We ran r²SCAN on EuAg2Si2 (I4/mmm) and found that its ε_2^inter(3 eV) is 9.8 and its ε_2^inter(5 eV) is 8.6.
When Al4Au3PdLa2 (P-4m2) is calculated with r²SCAN, the ε_2^inter(0.5 eV) is 78, the ε_2^inter(0.75 eV) is 42, the ε_2^inter(1 eV) is 35, the ε_2^inter(1.25 eV) is 26, the ε_2^inter(1.5 eV) is 17 and the ε_2^inter(2 eV) is 12.